- SrCo3(P2O7)2 [P2_1/c]: r²SCAN+U max. atomic moment 2.64 μ_B, saturation magnetic polarisation Js 0.00 T, lowest energy among non-FM spin configurations, referenced to FM -2 meV per magnetic atom
- Sr3Co2FeO8 [Pmc2_1]: r²SCAN+U mass per unit volume 5.25 g/cm3, E_hull (compound itself excluded from the hull) 55 meV/atom
- Cs2PtBi2 [Cmmm]: DFT (PBE) volume per atom 42.4 Å³ per atom
- ThTiGeO6 [Cm]: HSE06 hybrid DFT computed band gap 5.07 eV